DFT results

Calculations on Cu on Zn's site next to a vacancy of Zn in wurtzite ZnO in P63mc (charge +1, spin 2, about C1 symmetry, nucleus: O with 1 Cu at 1.82 Å and 2 Zn at 1.95 Å, 1.82 Å from the atom with the most spin) with r²SCAN on HSE06 geometries (remark: the ground state is unsure; sensitive to the k-mesh; in a test radical the isotropic part was over 25% off the all-electron value) yield a ¹⁷O isotropic hyperfine coupling constant of -13.1 MHz and an electron–nuclear dipolar coupling constant T for ¹⁷O (A∥ = A_iso + 2T) of -10.7 MHz.